compound & case & functional & remark & electric quadrupole coupling constant C_Q of the O-17 nucleus [MHz] \\
\hline
amorphous InGaZnO4 of low density (5.24 g/cm³) & O atom (bonded to 1 In, 1 Ga and 1 Zn; 3.82 Å from the defect) at interstitial H (charge -1; as a hydroxyl; nearest metals Ga at 2.3 Å, Zn at 2.6 Å, Ga at 2.7 Å, Ga at 3.0 Å and In at 3.6 Å) & LAK on r2SCAN geometries & such values missed their lab check; a learned potential made the glass; metals trap two of the electrons, and in HSE06 such forms are almost never as stable as charge +1; the sign means little, as η is near 1 & -3.96 \\